DFT results

rev-vdW-DF2 gives ZrSn2S3Se3 [P3m1, no. 156] a mh* (harmonic average over directions) of 0.609 m₀. DFT (PBE) gives BaPtF6 [R-3] (remark: doubtful) a mh* (harmonic average over directions) of 4.279 m₀. rev-vdW-DF2 predicts that h-BN [P63/mmc] (-2.4% uniaxial strain along [11-20], other dimensions held) (remark: doubtful) has a mh* (harmonic average over directions) of 0.935 m₀. DFT (PBEsol) gives Y2Sc3AlN6 [Cm, no. 8] (remark: doubtful: the gap is so narrow that the bands may be inverted) a mh* (harmonic average over directions) of 0.516 m₀. PBE+D3(BJ) gives SnSSe [Cm, no. 8] (+2% uniaxial strain along [010], other dimensions held) a mh* (harmonic average over directions) of 0.807 m₀. DFT (PBE) gives MgSnZn2O4 [P-42m, no. 111] (at 12 GPa) (remark: doubtful) a mh* (harmonic average over directions) of 1.582 m₀. PBE+SOC predicts that alpha-WO3 [P4/nmm, no. 129] (-1.5% biaxial strain in the (100) plane) (remark: doubtful) has a mh* (harmonic average over directions) of 1.688 m₀. DFT (PBEsol) predicts that Pb5Se2Te3 [C2/m, no. 12] (+0.5% biaxial strain in the (001) plane) has a mh* (harmonic average over directions) of 0.106 m₀, an energy relative to the unstrained structure of 0.461 meV/atom and an average in-plane stress (tensile positive) of 0.484 GPa. PW91 gives half-Heusler HfPtGe [F-43m, no. 216] a mh* (harmonic average over directions) of 0.302 m₀, a Voigt–Reuss–Hill shear modulus of 59.84 GPa, an E_VRH of 158.5 GPa, an elastic modulus C11 of 206.3 GPa and an elastic modulus C12 of 122.7 GPa. RPBE predicts that Ga4Al2P3As3 [P3m1, no. 156] has a mh* (harmonic average over directions) of 0.222 m₀. DFT (PBE) gives In5Al2PAs6 [Imm2, no. 44] (-1% biaxial strain in the (001) plane) a mh* (harmonic average over directions) of 0.072 m₀. GLLB-SC predicts that rock-salt SrSe [Fm-3m, no. 225] (+2.4% uniaxial strain along [001]) has a mh* (harmonic average over directions) of 0.530 m₀. DFT (PBEsol) gives PbHfO3 [Amm2, no. 38] (-1.2% biaxial strain in the (100) plane) a mh* (harmonic average over directions) of 0.571 m₀, an energy relative to the unstrained structure of 4.363 meV/atom and an average in-plane stress (tensile positive) of -3.978 GPa. r2SCAN meta-GGA predicts that SnSiGeO6 [P1, no. 1] (-3% biaxial strain in the (001) plane) (remark: doubtful) has a mh* (harmonic average over directions) of 4.764 m₀. DFT (PBEsol) predicts that InSc2AlO6 [R3, no. 146] (+1% biaxial strain in the (0001) plane) has a mh* (harmonic average over directions) of 1.138 m₀ and an average in-plane stress (tensile positive) of 3.745 GPa. DFT (PBE) gives CdMgSSe [Cm, no. 8] a mh* (harmonic average over directions) of 0.519 m₀. DFT-LDA gives Li2BiSbO6 [R3, no. 146] (+1.6% biaxial strain in the (0001) plane, other dimensions held) (remark: doubtful) a mh* (harmonic average over directions) of 3.219 m₀. r2SCAN meta-GGA predicts that pyrochlore AgTaO3 [Fd-3m, no. 227] (+2.4% biaxial strain in the (110) plane, other dimensions held) (remark: doubtful) has a mh* (harmonic average over directions) of 1.126 m₀ and an energy relative to the unstrained structure of 16.28 meV/atom. DFT (PBE) gives HfZrC2O8 [I-4m2, no. 119] (at 1.5 GPa) (remark: doubtful: the k-points may have missed a band edge, or a crossing of bands) a mh* (harmonic average over directions) of 2.140 m₀. PBEsol+D3 gives MgZnCl4 [P2/m, no. 10] (remark: doubtful) a mh* (harmonic average over directions) of 1.112 m₀. r2SCAN meta-GGA gives GeC2O6 [C222, no. 21] (remark: doubtful) a mh* (harmonic average over directions) of 2.252 m₀. DFT-LDA predicts that Sc4GeTe7 [P-3m1] has a mh* (harmonic average over directions) of 0.382 m₀. DFT-LDA predicts that ScIn2Ga3N6 [P31m, no. 157] (on the lattice of ScIn2Al3N6) (remark: doubtful) has a mh* (harmonic average over directions) of 2.084 m₀. DFT (PBE) predicts that CdZn3S2Te2 [Cmm2, no. 35] (+1% uniaxial strain along [001]) has a mh* (harmonic average over directions) of 0.204 m₀, an energy relative to the unstrained structure of 0.297 meV/atom and a longitudinal stress in uniaxial tension (+) or compression (−) of 0.387 GPa. r2SCAN meta-GGA predicts that In2GaAlP4 [P-4m2, no. 115] (+1% biaxial strain in the (001) plane) has a mh* (harmonic average over directions) of 0.243 m₀, an energy relative to the unstrained structure of 1.553 meV/atom and an average in-plane stress (tensile positive) of 1.110 GPa. DFT-LDA gives TiSiO4 [P-3m1, no. 164] a mh* (harmonic average over directions) of 1.082 m₀. DFT (PBE) predicts that LaLuAl2O6 [R32] (+1.2% biaxial strain in the (0001) plane) has a mh* (harmonic average over directions) of 0.933 m₀, an energy relative to the unstrained structure of 3.962 meV/atom and an average in-plane stress (tensile positive) of 5.186 GPa. DFT-LDA gives GeSiO4 [Pc, no. 7] a mh* (harmonic average over directions) of 3.617 m₀. r2SCAN+rVV10 gives wurtzite-derived MgGeN2 (-1% biaxial strain in the (001) plane) a mh* (harmonic average over directions) of 0.636 m₀. PBE+D4 predicts that TlGaSTe [Pm] has a mh* (harmonic average over directions) of 0.902 m₀. DFT-LDA gives Ge3Si3N8 [Imm2, no. 44] (+3% biaxial strain in the (001) plane, other dimensions held) a mh* (harmonic average over directions) of 0.758 m₀, an energy relative to the unstrained structure of 30.47 meV/atom and an average in-plane stress (tensile positive) of 16.98 GPa. DFT (PBE) gives SnSi4 [Cm] (+0.5% biaxial strain in the (010) plane) (remark: doubtful: the gap is so narrow that the bands may be inverted) a mh* (harmonic average over directions) of 0.181 m₀.